NaBH8O7 (P-1, triclinic), -1% equibiaxial strain in (001) by PBE+D3(BJ) → total energy per atom referenced to zero strain 0.497 meV/atom, mean biaxial stress (tension positive) -0.550 GPa
NiAs-type MoN (P63/mmc), -1% uniaxial strain along [1-100] by PET-OMAD-S (machine-learned potential) → total energy per atom referenced to zero strain 1.194 meV/atom, uniaxial stress (tension positive) -3.934 GPa
GaBP2 (R3m, rhombohedral), +2% equibiaxial strain in (0001) by PET-OMAD-S (machine-learned potential) → total energy per atom referenced to zero strain 8.718 meV/atom, mean biaxial stress (tension positive) 4.274 GPa
BiCl3 (Pm-3m), +2% biaxial strain in the (001) plane, other dimensions held by DFT (PBEsol) → total energy per atom referenced to zero strain 8.992 meV/atom, mean biaxial stress (tension positive) 1.767 GPa
Pb8S2Se3Te3 (Pmm2), +1% uniaxial strain along [001] by DFT (PBE) → total energy per atom referenced to zero strain 0.386 meV/atom, uniaxial stress (tension positive) 0.409 GPa
HgZn3S2Se2 (Amm2, orthorhombic), +2% equibiaxial strain in (010) by MACE-MPA-0+D3(BJ) (machine-learned potential) → total energy per atom referenced to zero strain 6.060 meV/atom, mean biaxial stress (tension positive) 2.119 GPa
InGa2AlO6 (R3, rhombohedral), +2.4% (0001) biaxial strain, out-of-plane dimension fixed by SevenNet-0 (machine-learned potential) → total energy per atom referenced to zero strain 16.89 meV/atom, mean biaxial stress (tension positive) 10.19 GPa
HfGe2NbO8 (C222, orthorhombic), uniaxial [010] strain of -2.4% by PET-OMat-S (machine-learned potential) → total energy per atom referenced to zero strain 3.494 meV/atom, uniaxial stress (tension positive) -3.680 GPa